First-principles data

At the DFT (LDA) level, a neutral S vacancy (V_{S}) (site 1 of 3) in ordered SnS1.5Se0.5 (space group No. 156) (relative to the pure elements, supercell of 24 atoms) shows a formation enthalpy of 1.9 eV.
According to MACE-MPA-0 (machine-learned potential), a neutral O vacancy (next to 2 Cu) in Sr2CuO3 (space group Immm) (30-atom cell, from the pure elements) has a formation enthalpy of 2.5 eV.
At the DFT-PBE level, a neutral O vacancy (V_{O}) (site 5 of 5) in La5YO9 (space group No. 146) (relative to the pure elements, supercell of 30 atoms) (remark: doubtful: it includes the strain energy of another functional's geometry) shows a formation enthalpy of 6.6 eV.
At the PBE+D3(BJ) level, neutral Ge on the Ga site (Ge_{Ga}) (4-fold site) in alpha-Ga4GeO8 (space group No. 12) (relative to the pure elements, supercell of 26 atoms) (remark: doubtful: it includes the strain energy of another functional's geometry) shows a formation enthalpy of 1.8 eV.
According to DFT-r2SCAN, a neutral F interstitial in Ca2Ti2MnO8 (space group C2/m) (26-atom cell, from the pure elements) (remark: doubtful: it includes the strain energy of another functional's geometry) has a formation enthalpy of -0.2 eV.
At the PET-OMat-S+D3(BJ) (machine-learned potential) level, a neutral S vacancy (V_{S}) (site 2 of 2) in GeSSe (space group No. 156) (relative to the pure elements, supercell of 24 atoms) shows a formation enthalpy of 1.2 eV.
At the DFT-PBEsol level, a neutral native Si interstitial (Si_{i}) in Ge5Si (space group No. 156) (silicon-rich, 24 atoms/cell) (remark: doubtful) shows a formation enthalpy of 3.0 eV.
At the rev-vdW-DF2 level, a neutral O vacancy (V_{O}) in cuprite (Cu2O) (copper-rich, 24 atoms/cell) (remark: doubtful: it includes the strain energy of another functional's geometry) shows a formation enthalpy of 1.2 eV.
According to DFT-PBE, a neutral native Sr interstitial (Sr_{i}) in Sr2PdO3 (space group No. 71) (relative to the pure elements, supercell of 30 atoms) has a formation enthalpy of 1.8 eV.
According to PET-OMAD-S (machine-learned potential), a neutral Mg vacancy (V_{Mg}) in antifluorite Mg2Sn (space group No. 225) (magnesium-rich, 24 atoms/cell) has a formation enthalpy of 1.4 eV.
According to MS2, a neutral Al-on-Ru antisite in B2 RuAl (space group Pm-3m) (32-atom cell, Al-rich) (remark: doubtful: it includes the strain energy of another functional's geometry) has a formation enthalpy of -1.2 eV.
According to DFT (LDA), neutral Ga on the In site (Ga_{In}) in ordered InGa0.5Al0.5O3 (space group No. 187) (relative to the pure elements, supercell of 30 atoms) has a formation enthalpy of -0.5 eV.
According to DFT-PBE, a neutral H interstitial in MgZnO2 (space group R-3m) (28-atom cell, from the pure elements) (remark: doubtful: it includes the strain energy of another functional's geometry) has a formation enthalpy of 3.1 eV.
At the DFT-r2SCAN level, a neutral Ti-on-Si antisite in CaTiSiO5 (space group C2/c) (32-atom cell, from the pure elements) (remark: doubtful: it includes the strain energy of another functional's geometry) shows a formation enthalpy of -0.1 eV.
At the DFT-PBEsol level, a neutral N vacancy in δ-WN (space group P-6m2) (36-atom cell, W-rich) shows a formation enthalpy of -0.6 eV.
According to DFT-PBE, a neutral Al vacancy (V_{Al}) (next to 8 Al, 2 Nb and 2 Ta) in ordered Ta0.5Nb0.5Al3 (space group No. 123) (relative to the pure elements, supercell of 32 atoms) has a formation enthalpy of 2.6 eV.
At the PBE+D3(BJ) level, neutral Te on the Se site (Te_{Se}) in tetradymite-type Sb2SeTe2 ((0001) biaxial strain ε = +2%, 35-atom cell, relative to the pure elements) shows a formation enthalpy of 0.4 eV.
At the PW91 level, neutral interstitial H (H_{i}) in Al3BN4 (space group No. 111) ((001) biaxial strain ε = +2.4%, 32-atom cell, relative to the pure elements) (remark: doubtful: it includes the strain energy of another functional's geometry) shows a formation enthalpy of 1.4 eV.
According to DFT-PBE, a neutral Hf vacancy in a sheet of HfSeTe (under +4.8% of biaxial strain in its plane, 36-atom cell, from the pure elements) has a formation enthalpy of 4.9 eV.
According to DFT-PBEsol, a neutral Si vacancy (V_{Si}) in CoNiSi4 (space group No. 123) (relative to the pure elements, supercell of 24 atoms) has a formation enthalpy of 2.4 eV.
According to DFT-PBEsol, a neutral P vacancy (site 3 of 6) in GaAl5P6 (space group P1) (48-atom cell, from the pure elements) (remark: doubtful) has a formation enthalpy of 4.0 eV.
According to SevenNet-l3i5+D3(BJ) (machine-learned potential), a neutral F vacancy (V_{F}) in alpha-AlF3 (fluorine-rich, 32 atoms/cell) has a formation enthalpy of 6.7 eV.
At the DFT-PBE level, neutral In on the As site (In_{As}) in ordered InSb0.75As0.25 (space group No. 215) (relative to the pure elements, supercell of 32 atoms) (remark: doubtful: it includes the strain energy of another functional's geometry) shows a formation enthalpy of 1.6 eV.
At the DFT-PBEsol level, a neutral Nb-on-Cu antisite in sulvanite Cu3NbS4 (space group P-43m) (32-atom cell, from the pure elements) shows a formation enthalpy of 1.3 eV.